Computed values

| crystal | symmetry | method | bulk modulus K [GPa] |
|---|---|---|---|
| ZrNiCu4 | F-43m | hybrid DFT (HSE06) | 147 |